## FeMn₃O₇ [R3̄]
PBE+U results
mean atomic volume: 11.6 Å^3/atom